{"compound": "rhombohedral HfCoNiSi3", "space_group": "#160", "system": "under an applied pressure of 4 GPa", "method": "DFT-r2SCAN", "lattice parameter along the a axis [Å]": 3.835, "length of lattice vector c [Å]": 19.94, "volumetric mass density [g cm⁻³]": 7.462, "average nearest-neighbour interatomic distance [Å]": 2.328, "smallest first-neighbour distance of cobalt [Å]": 2.312, "longest Co–neighbour distance in the first coordination sphere [Å]": 2.531}
{"compound": "MgGa2Ge", "space_group": "P4/mmm", "method": "rVV10", "DOS within ~0.2 eV of E_F [states/eV per atom]": 0.430}
{"compound": "TeS2", "space_group": "C2", "system": "+2.25% shear strain between [001] and [010]", "method": "rVV10", "remark": "doubtful: it relaxed to a cell whose proportions differ from the given one's by over 8%", "elastic strain energy [meV per atom]": 1.174, "shear stress [GPa]": 0.620}
{"compound": "cubic CrMnCoSi", "space_group": "#216", "method": "DFT-PBEsol", "remark": "doubtful", "calculated band-gap energy [eV]": 0.00}
{"compound": "InAl4Sb5", "space_group": "I-4", "method": "DFT-PBEsol", "remark": "doubtful", "static relative permittivity": 14.3}
{"compound": "monoclinic In5GaP2Bi4", "space_group": "#5", "method": "r2SCAN+SOC", "volume per atom [Å³ per atom]": 32.7}
{"compound": "orthorhombic B4PAs2Sb", "space_group": "#25", "method": "DFT-r2SCAN", "volumetric mass density [g cm⁻³]": 5.062, "average nearest-neighbour interatomic distance [Å]": 2.036, "lattice parameter along the a axis [Å]": 3.420, "unit-cell edge length b [Å]": 6.860, "length of lattice vector c [Å]": 4.835, "⟨d⟩ from the B site to its 4 NNs [Å]": 2.100}
{"compound": "Nb3MoS8", "space_group": "R3m", "method": "rVV10", "lowest ω_opt(Γ) (< 0 if imaginary) [1/cm]": 76.82}